First-principles data

LaTa3O9 (C2/m), +1.6% uniaxial strain along [001], other dimensions held by PBEsol → mean distance to the nearest neighbour 2.009 Å, shortest distance from La to its first shell of neighbours 2.588 Å, longest distance from La to its first shell of neighbours 2.822 Å
PbSi₃C₃Sn (P3m1, no. 156), +1.6% biaxial strain in the (0001) plane, other dimensions held by r²SCAN+rVV10 → mean distance to the nearest neighbour 2.063 Å, shortest distance from C to its first shell of neighbours 1.904 Å, longest distance from C to its first shell of neighbours 1.924 Å
yttrium iron cobalt hydride (YFe₂CoH₆) (Amm2, no. 38), on the lattice of YV2CoH6 by LDA → mean distance to the nearest neighbour 1.693 Å, mean distance from the Fe site to its first shell of neighbours 1.829 Å
MoS₂ (moly disulfide), ultrathin sheet, -2.4% biaxial strain in its plane by PBE → mean distance to the nearest neighbour 2.396 Å, height between the outermost atoms 3.178 Å, shortest distance from S to its first shell of neighbours 2.396 Å, longest distance from S to its first shell of neighbours 2.396 Å
HfSSe, ultrathin sheet, +1.6% uniaxial strain along a shortest lattice vector by PBEsol → mean distance to the nearest neighbour 2.565 Å, height between the outermost atoms 2.989 Å, shortest distance from Hf to its first shell of neighbours 2.521 Å, longest distance from Hf to its first shell of neighbours 2.668 Å, transverse strain in the plane -0.319 %
Mg3SnSe2Te2 (Pmmm), +2.25% uniaxial strain along [001], other dimensions held by r2SCAN → mean distance to the nearest neighbour 2.899 Å, shortest distance from Mg to its first shell of neighbours 2.830 Å, longest distance from Mg to its first shell of neighbours 2.996 Å
PbTiPBr, ultrathin sheet by PBEsol → mean distance to the nearest neighbour 2.535 Å, height between the outermost atoms 6.234 Å, lattice constant a 3.438 Å, lattice constant b 6.676 Å, mean distance from the Ti site to its 5 nearest neighbours 2.504 Å
NaFeF3 (Cmcm), +1.5% biaxial strain in the (010) plane, other dimensions held by PBE → mean distance to the nearest neighbour 2.155 Å, shortest distance from Na to its first shell of neighbours 2.349 Å, longest distance from Na to its first shell of neighbours 2.635 Å
intermetallic Ti₃Ir (Pm3̄n, no. 223), on the lattice of Ti3Hg by r2SCAN → mean distance to the nearest neighbour 2.664 Å, mean distance from the Ir site to its 12 nearest neighbours 2.893 Å
ZnSiO3 (Ibam), +2% biaxial strain in the (100) plane, other dimensions held by PBEsol → mean distance to the nearest neighbour 1.711 Å, shortest distance from Si to its first shell of neighbours 1.643 Å, longest distance from Si to its first shell of neighbours 1.657 Å
Ca6PSbCl6 (P4/mmm), on the lattice of Ca6PAsCl6 by PBE → mean distance to the nearest neighbour 2.825 Å, mean distance from the Sb site to its 6 nearest neighbours 2.918 Å
FeYAsS (P4/nmm), on the lattice of FeBiAsS by PBE → mean distance to the nearest neighbour 2.558 Å, mean distance from the Y site to its 4 nearest neighbours 2.694 Å
LuNbO4 (P-4m2), on the lattice of ScNbO4 by PBE → mean distance to the nearest neighbour 2.058 Å, mean distance from the Lu site to its 4 nearest neighbours 2.116 Å
FeCuC₂O₆ (R3̄, no. 148), -2.25% biaxial strain in the (0001) plane, other dimensions held by PBE → mean distance to the nearest neighbour 1.454 Å, shortest distance from Fe to its first shell of neighbours 2.059 Å, longest distance from Fe to its first shell of neighbours 2.059 Å
Mn₂PSbS₆, ultrathin sheet by PBE → mean distance to the nearest neighbour 2.225 Å, height between the outermost atoms 3.385 Å, lattice constant a 6.022 Å, mean distance from the Sb site to its 4 nearest neighbours 2.612 Å
tantalum niobium carbide (TaNbC₂) (P6̄, no. 174), -3% biaxial strain in the (10-10) plane, other dimensions held by PBEsol → mean distance to the nearest neighbour 2.116 Å, shortest distance from Nb to its first shell of neighbours 2.134 Å, longest distance from Nb to its first shell of neighbours 2.145 Å
Co5Mo3 (R32), on the lattice of W5Mo3 by PBEsol → mean distance to the nearest neighbour 2.530 Å, mean distance from the Co site to its first shell of neighbours 2.854 Å
NbS₂ (niobium(IV) sulfide), ultrathin sheet by PBE → mean distance to the nearest neighbour 2.483 Å, height between the outermost atoms 3.078 Å, lattice constant a 3.376 Å, mean distance from the Nb site to its 6 nearest neighbours 2.483 Å
copper cadmium tin oxide (Cu₂CdSnO₄) (P3̄m1, no. 164), +3.6% shear strain between [1-100] and [11-20] by PBEsol → mean distance to the nearest neighbour 1.896 Å, shortest distance from O to its first shell of neighbours 1.753 Å, longest distance from O to its first shell of neighbours 1.850 Å
TaNbCo6 (P4/mmm), +2.4% biaxial strain in the (100) plane, other dimensions held by PBE → mean distance to the nearest neighbour 2.598 Å, shortest distance from Ta to its first shell of neighbours 2.599 Å, longest distance from Ta to its first shell of neighbours 2.629 Å
Sn₂S₃Se, ultrathin sheet, +1% biaxial strain in its plane by PBEsol → mean distance to the nearest neighbour 2.601 Å, height between the outermost atoms 3.069 Å, shortest distance from Se to its first shell of neighbours 2.691 Å, longest distance from Se to its first shell of neighbours 2.695 Å
Pb2SSe, sheet, +0.5% biaxial strain in its plane by LDA → mean distance to the nearest neighbour 2.708 Å, height between the outermost atoms 2.830 Å, shortest distance from S to its first shell of neighbours 2.647 Å, longest distance from S to its first shell of neighbours 2.945 Å
gallium vanadium nitride (Ga₃V₃N₈) (P6̄, no. 174), on the lattice of In3V3N8 by PBE → mean distance to the nearest neighbour 1.860 Å, mean distance from the Ga site to its 4 nearest neighbours 2.053 Å
TiSSe, ultrathin sheet by PBEsol → mean distance to the nearest neighbour 2.434 Å, height between the outermost atoms 3.154 Å, lattice constant a 3.404 Å, lattice constant b 5.913 Å, mean distance from the Ti site to its 6 nearest neighbours 2.468 Å